At the r2SCAN+rVV10 level, a surface Ru atom (bonded to 9 Ru, and to 2 C of the adsorbate; 0.1 Å above the adsorbate-free surface's top heavy atom; one of 2 alike) beside intact adsorbed (benzene)(1,3-cyclohexadiene)ruthenium on clean (0001) surface of ruthenium (0.99 nm⁻² coverage) (remark: partly dissociated, with a bond stretched by over 18%) shows a shortest bond length Ru-Ru of 2.61 Å, a longest bond length Ru-Ru of 2.79 Å, a shortest bond length Ru-C (to the adsorbate) of 2.23 Å and a longest bond length Ru-C (to the adsorbate) of 2.27 Å.